{"compound": "Re₃S₃SeTe₂", "space_group": "No. 8", "method": "r2SCAN+D3(BJ)", "volume per atom [Å³/atom]": 21.0}